DFT results

The initial uptake of dicarbonyl(cyclopentadienyl)(ethyl)ruthenium after the inhibitor acetylacetone (enol) (100 Pa; a layer with a one-molecule gap in each cell wherever it stays) on clean Ru(0001) surface versus an a-SiO₂ surface with 4.1 OH groups per nm² (precursor partial pressure 10 Pa) was studied in transition-state theory on r2SCAN+rVV10 (no better than guessing on published processes) (remark: this method missed its lab check on sticking probabilities; first steps on ideal surfaces, not a film's selectivity; one patch of a glass that a learned potential made; the slab has a lower form; this approach missed its lab check on selectivity; uptake on Ru(0001) may be too high; uptake on SiO2 is rough), where its log10 of the Ru(0001)/SiO₂ uptake rate ratio at 150 °C equals 6.3, its log10 of the Ru(0001)/SiO₂ uptake rate ratio at 250 °C equals 6.1 and its log10 of the Ru(0001)/SiO₂ uptake rate ratio at 350 °C equals 5.9.